alpha-quartz SiO2, substitutional Fe impurity at the Si site, charge -2, spin 2, about C2 symmetry, nucleus: Si with 4 O at 1.56 to 1.65 Å, 3.11 Å from the atom with the most spin, mean of 2 alike / PBEsol on HSE06 geometries / spin density integrated over the atom's Voronoi cell: 0.011 electrons
β-Si3N4, P–vacancy complex (P_Si–V_N), charge -3, spin 1/2, on the N site with 3 Si at a mean 1.74 Å, about Cs symmetry, nucleus: Si with 4 N at 1.62 to 1.77 Å, 3.41 Å from the atom with the most spin / DD-PBE0 on HSE06 geometries (remark: its atoms moved far from the named sites) / spin density integrated over the atom's Voronoi cell: -0.001 electrons
diamond cubic Si, Ru in an interstitial position, charge 0, spin 1, about Td symmetry, nucleus: Si with 4 Si at 2.35 to 2.36 Å, 4.52 Å from the atom with the most spin, mean of 12 alike / DD-PBE0 on HSE06 geometries / spin density integrated over the atom's Voronoi cell: 0.015 electrons
monoclinic HfO2, C in an interstitial position, charge +1, spin 1/2, about C1 symmetry, nucleus: Hf with 7 O at 2.05 to 2.34 Å and 1 C at 2.32 Å, 2.32 Å from the atom with the most spin / HSE / spin density integrated over the atom's Voronoi cell: -0.007 electrons / integrated p spin density inside the atomic PAW sphere: -0.001 electrons / d contribution to the site's PAW-sphere spin magnetisation: -0.008 electrons